DFT results

With spin-polarised G0W0@r2SCAN, we obtain for Rh2GaFeO6 (R3) (start: r²SCAN) a margin from the conduction edge up to the lowest empty d level by G0W0 from r2SCAN of 0.00 eV.